Calculated properties

crystal  system  functional  remark  isotropic ²⁹Si hyperfine coupling a [MHz]  axial ²⁹Si hyperfine coupling b (A∥ = a + 2b) [MHz]
4H-SiC  antisite carbon on the silicon sublattice next to substitutional chlorine on the carbon site, 4H polytype, charge +2, spin 1/2, on the hexagonal site of Si and the quasi-cubic site of C, about Cs symmetry, nucleus: Si with 4 C at 1.90 to 1.98 Å, 3.2 Å from the atom with the most spin  PBEsol on HSE06 geometries  the isotropic part lacks core polarization  -124  -5.36